formula	case	theory	remark	arsenic-75 quadrupolar coupling constant CQ [MHz]	asymmetry parameter η
zinc-blende GaAs	defect pair of an arsenic-on-gallium antisite and a gallium-on-arsenic antisite, charge +1, spin 1/2, about Cs symmetry, nucleus: As with 4 Ga at 2.45 to 2.46 Å, 3.97 Å from the atom with the most spin, mean of 2 alike	HSE06 hybrid DFT	probably depends on the cell's size; sensitive to the k-mesh; rough, as it's sensitive to the k-mesh	-11.7	0.59